DFT results

compound & symmetry & theory & transverse speed of sound in a polycrystal [km/s] & elastic Debye temperature [K] \\
\hline
Cs$_{2}$CaZn$_{2}$Se$_{3}$S & Cm, #8 & PET-OMAD-S+D3(BJ) (machine-learned potential) & 2.070 & 230.2 \\
Ta2Nb2As3P5 & P1 & PET-OMat-S (machine-learned potential) & 3.337 & 427.5 \\
MgLa$_{2}$FeSeS$_{5}$ & P1, #1 & MACE-MPA-0 (machine-learned potential) & 1.843 & 223.4 \\
Zn$_{3}$Si$_{2}$GeP$_{6}$ & C2, #5 & r²SCAN & 3.951 & 487.2 \\
Sr$_{2}$YScAg$_{2}$S$_{2}$Se$_{4}$ & C2/m, #12 & r²SCAN & 2.365 & 272.2 \\
LuSc$_{3}$C$_{2}$F$_{4}$ & Cm, #8 & GGA-PBEsol & 3.008 & 420.9 \\
Pd3Tl2SeS & R3m & PET-OMAD-S (machine-learned potential) & 1.440 & 178.3 \\
MnNi$_{3}$TeSe$_{3}$ & R3m, #160 & MACE-MPA-0 (machine-learned potential) & 1.638 & 200.7 \\